With PBEsol, we obtain for argutite (GeO2) a compression modulus of 229 GPa. In the lab, GeO2 (P42/mnm) shows a bulk modulus of 257.6 GPa (rutile, ultrasonics).

Calculations on bct Sn (space group I4/mmm, #139) with LDA yield a compression modulus of 56 GPa. Experiment gives Sn (I4/mmm) a bulk modulus of 56.65 GPa (body-centered tetragonal, high-pressure phase, extrapolated to zero pressure, diamond anvil XRD).